Computed values

- CaNiVO(PO₄)₂ (Pnma): r2SCAN+U net magnetization 0.00 Bohr magnetons per atom
- copper monoxide (C2/m): r2SCAN+U net magnetization 0.00 Bohr magnetons per atom
- Sr₂₁Co₁₄O₄₃ (P1̄): r2SCAN+U net magnetization 0.00 Bohr magnetons per atom
- MnNiCuGa (F4̄3m): r2SCAN net magnetization 1.02 Bohr magnetons per atom
- YSc3O (P21/c): r2SCAN net magnetization 0.00 Bohr magnetons per atom
- BaCuIO₆ (P312): r2SCAN net magnetization 0.00 Bohr magnetons per atom
- Sr₅Ni₂Sb (I4/mcm): r2SCAN net magnetization 0.03 Bohr magnetons per atom
- Zr3Fe2Cu (P4/mmm): r2SCAN net magnetization 0.00 Bohr magnetons per atom